First-principles data

Q: What does MGGAC give for AlGa3N3P (space group Pm, no. 6)?
A: The conduction-band effective mass is 0.23 m_0.

Q: What does r²SCAN give for Au2Ta (space group P6/mmm, no. 191)?
A: The ΔEf is 0.0 eV/atom.

Task: estimate the rMS-RPBEl result for ordered LaAl0.25Ga0.75O3 (space group P-1, no. 2) (remark: doubtful: it includes the strain energy of another functional's geometry).
Answer: ΔEf -2.7 eV/atom

Q: What does MS-PBEl give for Hg2MgSSe2 (space group P3m1, no. 156)?
A: The ΔEf is -0.4 eV/atom.

Task: estimate the MACE-MPA-0 (machine-learned potential) result for Au3Mn2 (space group I4/mmm, no. 139).
Answer: volume per atom 17 Å^3/atom

Task: estimate the EAM (force field) result for Pt4Pd (space group C2/m, no. 12).
Answer: bulk modulus 283 GPa

Q: What does PBEsol+DMFT give for Ni7Pt (space group P-6m2, no. 187)?
A: The largest long-lived d-shell local moment in the paramagnetic state is 0.434 μB, the highest instantaneous on-site magnetic moment of the d electrons is 1.049 μB and the ratio of the quasiparticle effective mass to the band mass is 2.244.

Task: estimate the LDA result for NiCo2GeSi2 (space group P4/mmm, no. 123) (remark: doubtful: it includes the strain energy of another functional's geometry).
Answer: ΔEf -0.4 eV/atom

Q: What does HSE give for NiRuMoW (space group Pmm2, no. 25)?
A: The average DOS within approximately ±0.2 eV of the Fermi level is 0.627 states/eV per atom and the mean Fermi speed is 5.144 10⁵ m/s.

Task: estimate the DD-PBE0 result for Li6PO5I (space group F-43m) (+1% biaxial strain in the (001) plane).
Answer: calculated smallest direct gap 8.228 eV

Task: estimate the r²SCAN result for ReTa3S6Se2 (space group Imm2, no. 44).
Answer: average DOS within approximately ±0.4 eV of the Fermi level 0.337 states/eV per atom

Q: What does r²SCAN+D3(BJ) give for C2H6Br5SeTa (space group Cmc21, no. 36) ((100) biaxial strain, ε = +0.8%) (remark: doubtful)?
A: The conduction-band effective mass is 3.91 m_0.

Q: What does r²SCAN give for GaInTe3 (space group P61, no. 169)?
A: The orientationally averaged effective hole mass (harmonic average) is 0.695 m_0.

Q: What does BEEF-vdW give for La3LuBiSb3 (space group Amm2) (+1.5% biaxial strain in the (001) plane, other dimensions held)?
A: The calculated band-gap energy is 0.0 eV.

Task: estimate the GGA-PBEsol result for MnSn2Te2F2 (space group P-4m2, no. 115) (remark: doubtful: the gap is so narrow that the bands may be inverted).
Answer: conduction-band effective mass 0.32 m_0

Q: What does LDA give for Mn2PbCl6 (space group P-31m, no. 162)?
A: The net magnetic moment μ is 1.1 μB per atom.